Simulation summary

Q: What does PBEsol give for CsRbMg₂Cl₆ (P-6m2, #187) (remark: doubtful: it includes the strain energy of another functional's geometry)?
A: The CsMgCl₃–RbMgCl₃ mixing energy (P63/mmc endmembers as reference) is 1.344 meV/atom.